Relaxed structures from a DFT study of Be on Ta's site in Ta2O5 (C2/c)

They can include metastable forms and reference structures, such as a clean host or a free molecule. Learned potentials proposed many of the starting structures, and made any amorphous part.

A periodic cell (BeO50Ta19, charge +1), relaxed in r2SCAN with forces of up to 0.55 eV/Å left:
70
Lattice="6.4114 -7.3006 0.0282 -7.7548 -2.4335 5.341 -5.068 -7.3006 -5.3974" pbc="T T T"
Ta -0.683 -13.424 -4.152
Ta -3.646 -10.908 -4.055
O -5.401 -6.732 -3.928
O -1.792 -14.924 -3.378
O -1.794 -10.034 -3.416
Be -4.148 -6.132 -3.218
O -4.317 -9.445 -2.874
O 2.113 -11.916 -2.798
O -0.826 -12.376 -2.587
O -7.176 -10.002 -2.575
O -0.8 -7.609 -2.547
O -3.319 -11.737 -2.102
O 3.14 -9.377 -2.01
O -3.368 -6.91 -1.973
Ta -1.354 -10.837 -1.541
Ta -7.835 -8.493 -1.506
Ta -4.198 -13.185 -1.362
O -6.083 -7.782 -1.353
Ta -1.513 -6.14 -1.43
O 0.27 -5.375 -1.443
O -6.059 -12.758 -1.32
Ta 2.154 -10.946 -1.287
O 0.367 -10.162 -1.342
Ta -4.305 -8.522 -1.293
Ta 2.056 -6.019 -1.259
O -2.565 -14.264 -0.725
O -8.898 -11.773 -0.732
O -2.452 -9.358 -0.728
O 3.956 -6.949 -0.673
O -2.445 -4.517 -0.721
O -4.952 -10.043 -0.182
O -4.966 -5.115 -0.169
O 1.432 -2.556 -0.16
O 1.426 -7.522 -0.137
O -7.886 -14.309 0.089
O -1.493 -11.858 0.06
O -7.829 -9.436 0.096
O -1.43 -2.156 0.119
O -1.444 -7.024 0.151
O -4.031 -12.612 0.626
O 2.393 -5.146 0.624
O -10.322 -9.932 0.668
O -3.961 -7.66 0.672
O -3.939 -2.745 0.678
O -10.55 -8.491 0.954
Ta -8.495 -6.012 1.101
Ta -8.458 -10.945 1.185
O -6.762 -6.788 1.248
Ta -2.125 -3.656 1.232
O -6.736 -11.696 1.308
O -0.33 -9.226 1.33
Ta -2.115 -8.556 1.253
O -0.341 -4.348 1.306
Ta -4.972 -10.955 1.42
Ta 1.449 -8.504 1.417
Ta -4.967 -6.118 1.371
O -9.496 -7.82 1.774
O -3.123 -10.109 1.95
O -3.137 -5.198 1.977
O -5.64 -9.472 2.516
O -5.672 -4.574 2.461
O 0.741 -7.063 2.622
O -8.584 -5.178 2.738
O -2.151 -7.569 2.809
O -4.658 -6.925 3.332
O -4.618 -2.06 3.34
Ta -2.795 -10.926 3.926
Ta -2.806 -6.057 3.919
O -1.031 -10.186 3.956
Ta -5.664 -3.582 3.979

A periodic cell (BeO50Ta19, charge -1), relaxed in r2SCAN with forces of up to 0.54 eV/Å left:
70
Lattice="6.4114 -7.3006 0.0282 -7.7548 -2.4335 5.341 -5.068 -7.3006 -5.3974" pbc="T T T"
Ta -0.67 -13.455 -4.129
Ta -3.646 -10.955 -4.054
O -5.369 -6.722 -3.98
O -1.789 -14.949 -3.374
O -1.801 -10.122 -3.412
Be -4.067 -6.005 -3.411
O -4.304 -9.468 -2.89
O 1.948 -11.905 -2.708
O -0.813 -12.418 -2.556
O -7.161 -10.014 -2.576
O -0.841 -7.55 -2.612
O -3.339 -11.813 -2.059
O -3.37 -6.876 -2.067
O 3.149 -9.372 -2.024
Ta -1.363 -10.867 -1.537
Ta -7.844 -8.509 -1.49
Ta -1.544 -6.098 -1.502
O -6.084 -7.785 -1.387
O 0.267 -5.377 -1.445
O -6.007 -12.829 -1.25
Ta 2.123 -10.905 -1.258
O 0.335 -10.121 -1.332
Ta -4.295 -8.474 -1.339
Ta -4.155 -13.271 -1.246
Ta 2.05 -6.028 -1.243
O -8.796 -11.872 -0.819
O -2.466 -9.364 -0.773
O -2.439 -14.225 -0.705
O 3.945 -6.954 -0.656
O -2.467 -4.49 -0.716
O 1.378 -2.792 -0.263
O -4.969 -9.977 -0.181
O 1.419 -7.528 -0.101
O -4.976 -5.082 -0.127
O -7.878 -14.355 0.101
O -1.457 -11.822 0.084
O -7.839 -9.44 0.097
O -1.468 -7.019 0.064
O -1.445 -2.15 0.122
O -10.308 -10.369 0.521
O -3.945 -7.641 0.629
O -3.952 -12.494 0.653
O 2.405 -5.204 0.665
O -3.95 -2.748 0.716
O -10.681 -7.929 0.888
Ta -8.607 -10.937 1.137
Ta -2.148 -8.555 1.205
Ta -8.447 -5.979 1.176
Ta -2.119 -3.669 1.234
O -6.762 -11.681 1.257
O -0.349 -9.224 1.302
O -6.732 -6.802 1.279
O -0.352 -4.386 1.33
Ta -5.041 -10.951 1.389
Ta -4.959 -6.073 1.416
Ta 1.425 -8.523 1.455
O -9.611 -7.495 1.827
O -3.129 -10.071 1.967
O -3.08 -5.233 1.964
O -5.659 -9.484 2.546
O -5.606 -4.62 2.521
O 0.757 -7.118 2.696
O -2.097 -7.584 2.763
O -8.487 -5.113 2.793
O -4.613 -6.992 3.339
O -4.615 -2.097 3.356
Ta -2.799 -10.91 3.924
Ta -2.754 -6.106 3.93
O -1.024 -10.191 3.992
Ta -5.669 -3.597 4.123

A periodic cell (BeO50Ta19, charge +1), relaxed in r2SCAN with forces of up to 0.21 eV/Å left:
70
Lattice="6.4114 -7.3006 0.0282 -7.7548 -2.4335 5.341 -5.068 -7.3006 -5.3974" pbc="T T T"
Ta -0.57 -13.475 -4.15
Ta -3.616 -10.937 -4.079
O -5.298 -6.855 -4.029
Be -3.738 -6.985 -3.72
O -1.776 -14.928 -3.383
O -1.801 -10.075 -3.426
O 2.237 -11.8 -2.956
O -4.312 -9.464 -2.886
O -0.747 -12.415 -2.592
O -7.188 -10.003 -2.581
O -0.799 -7.557 -2.602
O -3.278 -11.764 -2.097
O -3.306 -7.035 -2.088
O 3.154 -9.38 -2.003
Ta -1.334 -10.858 -1.589
Ta -7.849 -8.474 -1.529
O 0.427 -10.207 -1.427
O -6.092 -7.796 -1.372
Ta -1.513 -6.155 -1.441
O 0.267 -5.391 -1.419
Ta -4.182 -13.179 -1.334
O -6.044 -12.767 -1.302
Ta -4.312 -8.551 -1.281
Ta 2.191 -10.915 -1.166
Ta 2.06 -6.018 -1.229
O -8.876 -11.827 -0.762
O -2.598 -14.275 -0.678
O -2.439 -9.396 -0.745
O -2.462 -4.538 -0.703
O 3.968 -6.951 -0.648
O 1.384 -2.72 -0.256
O -4.975 -10.042 -0.172
O -4.97 -5.143 -0.207
O 1.43 -7.536 -0.124
O -1.442 -11.835 0.036
O -7.834 -14.357 0.091
O -7.892 -9.409 0.078
O -1.456 -7.04 0.137
O -1.443 -2.186 0.11
O -3.986 -12.523 0.616
O -10.442 -10.143 0.614
O -3.959 -7.654 0.647
O 2.421 -5.177 0.639
O -3.959 -2.77 0.605
Ta -8.591 -10.887 1.12
Ta -8.466 -5.934 1.123
Ta -2.142 -8.577 1.243
O -6.805 -11.647 1.271
O -0.335 -9.232 1.302
O -6.769 -6.787 1.258
Ta -2.073 -3.685 1.251
Ta -5.058 -10.959 1.436
Ta -4.977 -6.091 1.397
O -0.324 -4.39 1.354
Ta 1.414 -8.484 1.453
O -11.033 -7.618 1.503
O -3.145 -10.088 1.973
O -9.656 -7.505 1.979
O -3.117 -5.212 1.964
O -5.647 -9.473 2.544
O -5.628 -4.591 2.488
O 0.743 -7.067 2.635
O -8.498 -5.087 2.743
O -2.129 -7.577 2.793
O -4.634 -6.956 3.325
O -4.624 -2.087 3.316
Ta -2.792 -10.912 3.927
Ta -2.786 -6.085 3.923
O -1.021 -10.18 3.978
Ta -5.671 -3.586 4.067

A periodic cell (BeO120Ta47, charge +1), relaxed in r2SCAN:
168
Lattice="-12.8228 0 -0.0563 -3.7247 7.3006 -10.7666 -3.7247 -7.3006 -10.7666" pbc="T T T"
O -17.867 -0.4 -20.871
O -7.661 0.43 -20.126
Be -18.926 0.314 -19.879
O -10.549 -0.35 -19.543
O -13.074 0.314 -19.036
O -15.994 -0.242 -18.76
O -12.092 -2.069 -18.187
O -18.505 0.273 -18.248
Ta -10.252 -1.163 -17.613
Ta -16.712 1.17 -17.607
O -14.939 1.944 -17.618
O -8.47 -0.497 -17.478
Ta -13.137 1.306 -17.485
Ta -6.706 -1.23 -17.382
O -17.663 -2.091 -16.867
O -11.279 0.376 -16.878
O -17.669 2.77 -16.89
O -13.807 -0.22 -16.4
O -7.345 -2.73 -16.269
O -7.339 2.166 -16.336
O -10.215 2.751 -16.057
O -10.252 -2.146 -16.035
O -16.651 0.269 -16.029
O -12.759 -2.729 -15.504
O -6.334 -0.347 -15.46
O -12.755 2.122 -15.531
Ta -10.904 1.277 -14.977
Ta -17.276 3.631 -14.95
Ta -10.906 -3.632 -14.926
Ta -17.337 -1.258 -14.914
O -9.137 0.532 -14.851
O -15.519 2.926 -14.855
O -9.141 -4.358 -14.796
O -15.537 -1.924 -14.836
Ta -13.785 -1.165 -14.841
Ta -7.353 -3.695 -14.694
Ta -7.357 1.218 -14.747
Ta -13.759 3.691 -14.739
O -11.916 -0.311 -14.204
O -5.498 2.102 -14.166
O -11.909 4.541 -14.184
O -5.491 -2.796 -14.118
O -14.417 0.308 -13.677
O -7.997 -2.153 -13.615
O -8.006 2.715 -13.626
O -14.426 5.148 -13.612
O -14.444 -4.624 -13.548
O -17.308 -5.143 -13.365
O -10.916 -2.646 -13.353
O -17.314 -0.272 -13.36
O -10.913 2.186 -13.37
O -17.31 4.606 -13.392
O -13.42 -2.006 -12.884
O -6.989 -4.517 -12.762
O -6.986 0.363 -12.8
O -13.404 2.796 -12.814
O -6.995 5.22 -12.799
Ta -11.573 -6.085 -12.251
Ta -11.472 -1.046 -12.339
Ta -5.137 -3.668 -12.168
O -9.731 -0.412 -12.153
Ta -5.158 1.263 -12.214
O -16.201 1.957 -12.181
Ta -11.569 3.69 -12.232
Ta -5.162 6.102 -12.207
O -9.806 -5.35 -12.13
Ta -14.293 -3.454 -12.13
O -16.154 -3.041 -12.062
Ta -14.425 1.257 -12.09
O -9.79 4.386 -12.149
Ta -8.024 -6.05 -11.982
Ta -7.952 -1.197 -12.045
Ta -8.018 3.677 -12.046
Ta -14.456 6.138 -12.016
O -6.153 -2.086 -11.465
O -12.568 0.383 -11.527
O -6.178 2.791 -11.469
O -12.59 5.224 -11.493
O -12.714 -4.538 -11.447
O -15.075 -0.264 -10.978
O -15.124 4.575 -10.968
O -8.695 -2.669 -10.948
O -8.687 2.177 -10.932
O -8.689 7.032 -10.936
O -11.607 -7 -10.659
O -11.577 -2.083 -10.744
O -11.566 2.722 -10.663
O -5.127 -4.64 -10.611
O -5.157 0.293 -10.641
O -5.157 5.135 -10.639
O -14.1 -2.773 -10.165
O -7.684 -5.187 -10.121
O -7.657 -0.329 -10.101
O -14.083 2.09 -10.135
O -7.68 4.535 -10.106
Ta -12.171 -3.496 -9.636
Ta -12.301 6.088 -9.566
Ta -5.63 -6.204 -9.505
O -10.476 -4.342 -9.5
Ta -5.82 -1.192 -9.515
O -10.466 0.501 -9.467
Ta -12.238 1.224 -9.548
Ta -5.839 3.65 -9.509
O -10.487 5.404 -9.462
Ta -8.662 -3.671 -9.398
O -4.047 -1.91 -9.435
Ta -15.108 -1.192 -9.381
Ta -8.693 1.213 -9.361
O -4.068 2.926 -9.415
Ta -15.114 3.628 -9.392
Ta -8.711 6.073 -9.351
O -14.743 -5.174 -9.243
O -13.376 -5.053 -8.765
O -6.843 -2.762 -8.805
O -13.254 -0.327 -8.822
O -6.856 2.101 -8.776
O -13.274 4.521 -8.797
O -15.641 -4.487 -8.396
O -9.356 -2.148 -8.264
O -2.95 0.296 -8.225
O -9.37 2.706 -8.237
O -2.965 5.129 -8.207
O -5.809 -5.144 -7.96
O -12.215 -2.642 -8.015
O -12.241 2.173 -7.974
O -5.822 -0.25 -7.937
O -5.851 4.604 -7.938
O -14.729 -2.055 -7.452
O -8.348 -4.482 -7.437
O -8.334 0.363 -7.418
O -14.758 2.784 -7.434
Ta -6.476 -3.646 -6.909
Ta -12.895 -1.16 -6.86
Ta -12.922 3.682 -6.861
O -4.675 -2.951 -6.825
O -11.119 -0.471 -6.769
Ta -6.513 1.26 -6.833
O -11.15 4.395 -6.768
Ta -9.342 -1.202 -6.697
O -4.731 1.961 -6.733
Ta -9.378 3.683 -6.674
Ta -2.902 -3.576 -6.582
Ta -2.96 1.257 -6.64
O -7.499 -2.075 -6.11
O -13.928 0.361 -6.125
O -7.533 2.801 -6.08
O -10.029 -2.677 -5.562
O -3.62 -0.256 -5.535
O -10.043 2.208 -5.521
O -12.911 -2.169 -5.315
O -6.505 0.296 -5.261
O -12.92 2.71 -5.288
O -2.612 -2.767 -4.766
O -9.01 -0.317 -4.724
O -2.608 2.082 -4.694
Ta -7.173 -1.227 -4.177
Ta -13.575 1.206 -4.18
O -5.394 -1.919 -4.065
O -11.806 0.495 -4.089
Ta -10.035 1.204 -3.974
Ta -3.636 -1.174 -3.937
O -1.775 -0.344 -3.389
O -8.21 2.133 -3.384
O -4.277 0.297 -2.83
O -7.185 -0.255 -2.584
O -9.698 0.355 -2.034
O -12.495 -0.465 -1.408
O -2.429 0.346 -0.667

A periodic cell (BeO50Ta19, charge +2, atomic moments summing to 0.9 μB), relaxed in r2SCAN with forces of up to 0.52 eV/Å left:
70
Lattice="6.4114 -7.3006 0.0282 -7.7548 -2.4335 5.341 -5.068 -7.3006 -5.3974" pbc="T T T"
Ta -0.554 -13.5 -4.178
Ta -3.548 -10.9 -4.103
O -5.332 -6.962 -4.042
Be -3.908 -7.644 -3.662
O -1.793 -14.914 -3.369
O -1.768 -10.082 -3.44
O 2.194 -11.899 -3.022
O -4.233 -9.217 -3.009
O -0.743 -12.426 -2.604
O -7.176 -9.975 -2.567
O -0.818 -7.556 -2.614
O -3.284 -11.676 -2.098
O 3.132 -9.447 -2.053
O -3.328 -7.032 -2.071
Ta -1.295 -10.865 -1.613
O 0.466 -10.217 -1.451
Ta -7.844 -8.44 -1.527
Ta -1.575 -6.186 -1.449
O 0.232 -5.407 -1.434
Ta -4.183 -13.091 -1.324
O -6.048 -12.748 -1.303
O -6.08 -7.796 -1.338
Ta -4.306 -8.561 -1.2
Ta 2.016 -6.006 -1.239
Ta 2.218 -10.827 -0.966
O -8.865 -11.832 -0.779
O -2.604 -14.235 -0.69
O -2.427 -9.4 -0.745
O 3.958 -6.972 -0.653
O -2.472 -4.532 -0.668
O 1.379 -2.74 -0.302
O -4.979 -10.086 -0.218
O -4.965 -5.147 -0.228
O 1.429 -7.529 -0.121
O -1.418 -11.815 0.035
O -7.807 -14.378 0.084
O -7.909 -9.382 0.084
O -1.455 -7.042 0.143
O -1.466 -2.212 0.097
O -3.982 -12.504 0.606
O -10.449 -10.231 0.606
O -3.96 -7.663 0.63
O 2.416 -5.156 0.613
O -3.975 -2.734 0.687
Ta -8.567 -10.869 1.099
Ta -8.443 -5.911 1.102
Ta -2.118 -8.594 1.241
O -6.794 -11.668 1.264
O -0.321 -9.234 1.324
O -6.758 -6.782 1.255
Ta -2.001 -3.696 1.294
Ta -4.974 -6.08 1.404
O -0.259 -4.349 1.435
Ta -5.069 -10.948 1.452
Ta 1.383 -8.385 1.512
O -11.059 -7.482 1.481
O -3.154 -10.09 1.977
O -9.71 -7.44 2.001
O -3.093 -5.209 1.961
O -5.662 -9.469 2.528
O -5.61 -4.574 2.458
O 0.718 -6.998 2.64
O -8.491 -5.075 2.729
O -2.127 -7.583 2.785
O -4.64 -6.957 3.305
O -4.634 -2.056 3.333
Ta -2.774 -10.915 3.918
Ta -2.782 -6.1 3.918
O -1.017 -10.191 3.986
Ta -5.649 -3.58 4.052

A periodic cell (BeO120Ta47, charge +2, atomic moments summing to 0.9 μB), relaxed in r2SCAN with forces of up to 0.13 eV/Å left:
168
Lattice="-12.8228 0 -0.0563 -3.7247 7.3006 -10.7666 -3.7247 -7.3006 -10.7666" pbc="T T T"
O -7.691 0.307 -20.117
Be -19.093 -0.364 -19.804
O -10.559 -0.353 -19.524
O -13.085 0.312 -19.027
O -16.019 -0.245 -18.76
O -12.089 -2.072 -18.172
O -18.53 0.267 -18.205
Ta -10.256 -1.16 -17.592
Ta -16.765 1.135 -17.598
O -14.972 1.924 -17.619
Ta -13.171 1.313 -17.483
O -8.463 -0.512 -17.431
Ta -6.71 -1.24 -17.28
O -11.278 0.373 -16.868
O -17.691 2.768 -16.852
O -17.656 -2.101 -16.839
O -13.804 -0.221 -16.396
O -7.342 -2.782 -16.286
O -7.337 2.15 -16.336
O -10.203 2.751 -16.052
O -10.251 -2.149 -16.017
O -16.65 0.262 -16.011
O -12.753 -2.734 -15.493
O -12.746 2.115 -15.53
O -6.336 -0.357 -15.448
Ta -10.896 1.281 -14.982
Ta -10.9 -3.632 -14.912
Ta -17.31 -1.274 -14.886
Ta -17.214 3.605 -14.911
O -9.133 -4.362 -14.775
O -15.518 -1.937 -14.814
Ta -13.768 -1.164 -14.835
O -9.127 0.533 -14.837
O -15.482 2.898 -14.821
Ta -7.347 -3.716 -14.663
Ta -7.36 1.23 -14.716
Ta -13.719 3.693 -14.73
O -11.906 -0.311 -14.198
O -5.484 2.1 -14.153
O -11.897 4.531 -14.176
O -5.482 -2.802 -14.106
O -14.409 0.309 -13.671
O -14.436 -4.625 -13.552
O -7.981 -2.151 -13.617
O -7.99 2.726 -13.616
O -14.419 5.141 -13.62
O -17.299 -5.148 -13.355
O -10.904 2.178 -13.364
O -17.295 4.604 -13.371
O -10.907 -2.647 -13.338
O -17.306 -0.277 -13.342
O -13.403 -1.997 -12.88
O -6.978 0.363 -12.795
O -13.388 2.791 -12.8
O -6.999 5.24 -12.778
O -6.982 -4.517 -12.745
Ta -11.458 -1.033 -12.342
Ta -11.574 -6.091 -12.249
Ta -5.151 1.262 -12.198
O -16.197 1.958 -12.17
Ta -11.553 3.673 -12.214
Ta -5.152 6.1 -12.192
O -9.815 -5.338 -12.096
Ta -5.124 -3.681 -12.146
Ta -14.283 -3.446 -12.141
O -16.145 -3.041 -12.057
O -9.715 -0.412 -12.145
Ta -14.419 1.259 -12.089
O -9.777 4.379 -12.134
Ta -7.938 -1.207 -12.036
Ta -8.005 3.685 -12.021
Ta -14.443 6.125 -12.022
Ta -8.038 -6.022 -11.913
O -6.142 -2.096 -11.453
O -12.564 0.382 -11.511
O -6.166 2.79 -11.452
O -12.57 5.213 -11.495
O -12.718 -4.536 -11.433
O -15.074 -0.256 -10.972
O -15.115 4.543 -10.984
O -8.687 -2.673 -10.942
O -8.676 2.173 -10.924
O -8.692 7.031 -10.923
O -11.557 -2.068 -10.734
O -11.627 -6.999 -10.646
O -5.095 -4.665 -10.596
O -5.144 0.292 -10.622
O -11.557 2.712 -10.64
O -5.152 5.131 -10.626
O -14.094 -2.765 -10.174
O -7.681 -5.181 -10.1
O -7.646 -0.334 -10.093
O -14.086 2.099 -10.118
O -7.672 4.534 -10.092
O -14.155 6.81 -10.093
Ta -12.153 -3.477 -9.65
Ta -12.283 6.081 -9.567
Ta -5.614 -6.239 -9.499
O -10.47 -4.339 -9.488
Ta -5.81 -1.193 -9.503
Ta -12.229 1.213 -9.535
Ta -5.825 3.654 -9.487
Ta -8.663 -3.653 -9.374
O -4.038 -1.927 -9.428
Ta -15.107 -1.185 -9.381
O -10.459 0.498 -9.443
Ta -8.681 1.211 -9.351
O -4.044 2.971 -9.357
Ta -15.076 3.64 -9.387
O -10.476 5.389 -9.448
O -14.766 -5.05 -9.26
Ta -8.705 6.071 -9.332
O -6.836 -2.767 -8.794
O -13.251 -0.343 -8.802
O -6.845 2.098 -8.762
O -13.253 4.504 -8.785
O -13.418 -4.998 -8.728
O -15.672 -4.592 -8.463
O -9.354 -2.139 -8.258
O -2.879 5.36 -8.309
O -2.937 0.287 -8.207
O -9.359 2.703 -8.229
O -5.779 -5.161 -7.954
O -12.207 -2.643 -8.013
O -12.256 2.156 -7.955
O -5.815 -0.257 -7.923
O -5.843 4.612 -7.92
O -14.749 -2.13 -7.476
O -8.341 -4.489 -7.43
O -8.326 0.359 -7.405
O -14.784 2.826 -7.419
Ta -6.462 -3.669 -6.915
Ta -12.873 -1.171 -6.856
O -4.653 -2.97 -6.819
Ta -6.505 1.257 -6.82
Ta -12.912 3.678 -6.848
O -11.143 4.39 -6.753
Ta -9.319 -1.207 -6.678
O -11.115 -0.488 -6.737
O -4.723 1.949 -6.717
Ta -9.37 3.675 -6.663
Ta -2.951 1.257 -6.625
Ta -2.891 -3.497 -6.385
O -7.491 -2.082 -6.101
O -13.923 0.344 -6.12
O -7.526 2.796 -6.065
O -10.021 -2.693 -5.563
O -3.609 -0.257 -5.515
O -10.038 2.197 -5.518
O -12.932 -2.197 -5.313
O -12.911 2.697 -5.279
O -6.496 0.291 -5.246
O -2.634 -2.741 -4.678
O -9.002 -0.325 -4.713
O -2.6 2.074 -4.678
Ta -7.162 -1.23 -4.169
Ta -13.562 1.201 -4.168
O -11.798 0.48 -4.076
O -5.388 -1.916 -4.039
Ta -10.032 1.199 -3.969
Ta -3.668 -1.085 -3.863
O -1.776 -0.337 -3.363
O -8.206 2.129 -3.369
O -4.308 0.356 -2.811
O -7.181 -0.257 -2.57
O -9.697 0.351 -2.022
O -12.482 -0.474 -1.397
O -2.431 0.342 -0.649

A periodic cell (BeO50Ta19, charge +2, net moment 1 μB), relaxed in HSE06 with forces of up to 0.22 eV/Å left:
70
Lattice="6.4114 -7.3006 0.0282 -7.7548 -2.4335 5.341 -5.068 -7.3006 -5.3974" pbc="T T T"
Ta -0.549 -13.507 -4.183
Ta -3.547 -10.886 -4.103
O -5.346 -6.978 -4.028
Be -3.901 -7.639 -3.652
O -1.795 -14.904 -3.357
O -1.771 -10.074 -3.433
O 2.247 -11.9 -3.033
O -4.231 -9.205 -3.01
O -0.759 -12.422 -2.622
O -7.19 -9.969 -2.584
O -0.836 -7.54 -2.638
O -3.294 -11.675 -2.102
O 3.131 -9.448 -2.054
O -3.329 -7.037 -2.072
Ta -1.291 -10.873 -1.623
Ta -7.843 -8.446 -1.536
Ta -1.575 -6.191 -1.45
O 0.468 -10.251 -1.449
O 0.238 -5.434 -1.429
Ta -4.179 -13.086 -1.321
O -6.043 -12.779 -1.297
O -6.083 -7.829 -1.336
Ta -4.297 -8.57 -1.201
Ta 2.016 -6.007 -1.227
Ta 2.225 -10.83 -0.962
O -8.861 -11.844 -0.775
O -2.606 -14.233 -0.684
O -2.428 -9.41 -0.738
O -2.473 -4.54 -0.657
O 3.968 -6.985 -0.64
O 1.38 -2.739 -0.296
O -4.964 -10.079 -0.2
O -4.95 -5.142 -0.207
O 1.444 -7.515 -0.101
O -1.427 -11.822 0.016
O -7.814 -14.395 0.068
O -7.931 -9.389 0.065
O -1.468 -7.05 0.122
O -1.482 -2.228 0.075
O -3.984 -12.502 0.603
O -10.456 -10.242 0.604
O -3.958 -7.657 0.621
O 2.408 -5.138 0.608
O -3.984 -2.723 0.678
Ta -8.571 -10.866 1.091
Ta -8.438 -5.905 1.092
Ta -2.128 -8.591 1.237
O -6.793 -11.64 1.266
O -0.33 -9.206 1.328
O -6.751 -6.759 1.252
Ta -2.003 -3.693 1.293
Ta -4.968 -6.077 1.411
O -0.262 -4.322 1.437
Ta -5.068 -10.938 1.463
Ta 1.375 -8.374 1.521
O -11.033 -7.477 1.497
O -3.153 -10.081 1.99
O -9.731 -7.408 2.017
O -3.084 -5.204 1.97
O -5.649 -9.476 2.548
O -5.597 -4.58 2.472
O 0.729 -6.987 2.642
O -8.502 -5.068 2.705
O -2.138 -7.574 2.766
O -4.64 -6.964 3.305
O -4.644 -2.056 3.327
Ta -2.774 -10.922 3.916
Ta -2.779 -6.109 3.915
O -1.015 -10.223 3.983
Ta -5.649 -3.59 4.054

A periodic cell (BeO50Ta19, charge +1), relaxed in HSE06 with forces of up to 0.48 eV/Å left:
70
Lattice="6.4114 -7.3006 0.0282 -7.7548 -2.4335 5.341 -5.068 -7.3006 -5.3974" pbc="T T T"
Ta -0.565 -13.475 -4.155
Ta -3.613 -10.929 -4.08
O -5.305 -6.847 -4.023
Be -3.737 -6.981 -3.715
O -1.772 -14.922 -3.372
O -1.803 -10.067 -3.421
O 2.271 -11.804 -2.92
O -4.304 -9.47 -2.873
O -0.762 -12.407 -2.613
O -7.202 -9.996 -2.602
O -0.816 -7.544 -2.621
O -3.284 -11.772 -2.109
O -3.31 -7.042 -2.094
O 3.153 -9.381 -2.01
Ta -1.335 -10.865 -1.598
Ta -7.851 -8.479 -1.535
O 0.424 -10.236 -1.425
O -6.094 -7.826 -1.372
Ta -1.513 -6.16 -1.44
O 0.273 -5.419 -1.416
Ta -4.175 -13.178 -1.337
O -6.036 -12.804 -1.303
Ta -4.305 -8.559 -1.281
Ta 2.196 -10.916 -1.163
Ta 2.065 -6.02 -1.224
O -8.871 -11.836 -0.757
O -2.602 -14.276 -0.671
O -2.437 -9.405 -0.738
O -2.461 -4.547 -0.689
O 3.975 -6.96 -0.64
O -4.961 -10.032 -0.153
O -4.959 -5.134 -0.185
O 1.392 -2.71 -0.241
O 1.448 -7.526 -0.105
O -1.457 -11.843 0.017
O -7.846 -14.368 0.072
O -7.909 -9.416 0.06
O -1.469 -7.051 0.118
O -1.453 -2.196 0.089
O -3.995 -12.526 0.607
O -10.447 -10.146 0.61
O -3.957 -7.648 0.639
O 2.414 -5.164 0.63
O -3.96 -2.762 0.598
Ta -8.595 -10.882 1.114
Ta -8.469 -5.926 1.111
Ta -2.149 -8.574 1.241
Ta -2.077 -3.68 1.245
O -6.802 -11.621 1.271
O -0.336 -9.202 1.306
O -6.766 -6.763 1.256
Ta -5.054 -10.952 1.442
Ta -4.971 -6.088 1.401
O -0.326 -4.365 1.352
Ta 1.414 -8.476 1.458
O -11.026 -7.607 1.539
O -3.141 -10.08 1.981
O -9.686 -7.481 2.001
O -3.109 -5.208 1.972
O -5.616 -4.599 2.505
O -5.632 -9.48 2.562
O 0.761 -7.06 2.639
O -8.512 -5.078 2.717
O -2.138 -7.572 2.776
O -4.633 -6.962 3.319
O -4.63 -2.088 3.31
Ta -2.795 -10.918 3.924
Ta -2.784 -6.091 3.919
O -1.019 -10.211 3.974
Ta -5.668 -3.592 4.068

A periodic cell (BeO50Ta19, charge +2, net moment 1 μB), relaxed in DD-RSH-CAM with forces of up to 0.35 eV/Å left:
70
Lattice="6.4114 -7.3006 0.0282 -7.7548 -2.4335 5.341 -5.068 -7.3006 -5.3974" pbc="T T T"
Ta -0.546 -13.513 -4.186
Ta -3.545 -10.878 -4.097
O -5.351 -6.98 -4.015
Be -3.895 -7.634 -3.647
O -1.773 -10.068 -3.426
O -1.795 -14.898 -3.344
O 2.279 -11.912 -3.029
O -4.223 -9.202 -3.003
O -0.854 -7.527 -2.659
O -0.771 -12.414 -2.643
O -7.208 -9.961 -2.603
O -3.297 -11.679 -2.108
O 3.13 -9.455 -2.059
O -3.331 -7.047 -2.074
Ta -1.294 -10.879 -1.633
O 0.469 -10.284 -1.451
Ta -7.851 -8.456 -1.544
Ta -1.579 -6.194 -1.459
O 0.24 -5.464 -1.425
Ta -4.174 -13.083 -1.319
O -6.039 -12.81 -1.293
O -6.089 -7.868 -1.333
Ta -4.295 -8.575 -1.201
Ta 2.018 -6.012 -1.217
Ta 2.23 -10.826 -0.953
O -8.858 -11.858 -0.764
O -2.605 -14.23 -0.677
O -2.43 -9.415 -0.735
O -2.479 -4.546 -0.653
O 3.977 -6.997 -0.626
O 1.389 -2.734 -0.283
O -4.946 -10.069 -0.179
O -4.933 -5.126 -0.181
O 1.459 -7.506 -0.082
O -1.441 -11.825 -0.004
O -7.959 -9.4 0.046
O -7.823 -14.414 0.053
O -1.485 -7.057 0.1
O -1.496 -2.241 0.056
O -3.983 -12.493 0.595
O -10.458 -10.257 0.604
O -3.96 -7.65 0.61
O 2.394 -5.124 0.596
O -3.988 -2.711 0.67
Ta -8.574 -10.867 1.086
Ta -8.441 -5.895 1.082
Ta -2.137 -8.583 1.228
O -6.747 -6.722 1.248
O -6.789 -11.605 1.268
O -0.336 -9.168 1.331
Ta -2.005 -3.69 1.288
Ta -4.96 -6.073 1.421
O -0.264 -4.292 1.44
Ta -5.06 -10.93 1.472
Ta 1.374 -8.367 1.531
O -11.006 -7.476 1.51
O -3.151 -10.068 2
O -9.727 -7.391 2.027
O -3.079 -5.196 1.981
O -5.583 -4.59 2.491
O -5.633 -9.484 2.569
O 0.748 -6.983 2.65
O -2.153 -7.563 2.747
O -8.515 -5.053 2.682
O -4.64 -6.971 3.299
O -4.652 -2.062 3.32
Ta -2.776 -10.927 3.909
Ta -2.78 -6.119 3.913
O -1.013 -10.257 3.984
Ta -5.646 -3.6 4.061
